Calculated properties

At the PBEsol on HSE06 geometries level, an O vacancy with added 2 H (charge +3; spin moment 1 μB; 1.9 Å into the amorphous In3GaZn2O8 from the interface; nearest its centre are O at 1.1 Å, H at 1.2 Å and H at 1.3 Å) in a stack of a-Al₂O₃ on a-In₃GaZn₂O₈ (remark: atoms' shifts narrowly missed their lab check; one small model of the interface; includes a wider rearrangement of the stack; the passivant doesn't stay bonded at the defect) shows an initial-state Zn 2p XPS shift produced by the defect at a single atomic site 4.7 Å from its center of 0.89 eV.
At the PBEsol on HSE06 geometries level, an O vacancy with added Cl (charge +1; 0.8 Å into the amorphous InGa3Zn2O8 from the interface; nearest its centre are Cl at 0.0 Å, Zn at 2.4 Å and Al at 2.5 Å) in a stack of a-Al₂O₃ on a-InGa₃Zn₂O₈ (remark: atoms' shifts narrowly missed their lab check; one small model of the interface) shows an initial-state Zn 2p XPS shift produced by the defect at a single atomic site 2.4 Å from its center of 0.77 eV, an initial-state Al 2p XPS shift produced by the defect at a single atomic site 2.5 Å from its center of 0.65 eV, an initial-state Ga 2p XPS shift produced by the defect at a single atomic site 2.5 Å from its center of 0.80 eV, an initial-state O 1s XPS shift produced by the defect at a single atomic site 2.8 Å from its center of 0.57 eV, an initial-state ΔBE(O 1s) due to the defect (single atom, lower ΔBE of 2 site types 2.9 Å from defect center) of 0.22 eV and a defect-induced O 1s core-level binding energy shift (initial-state approximation, single atom at 2.9 Å from the defect centre, higher-valued of 2 groups there) of 0.44 eV.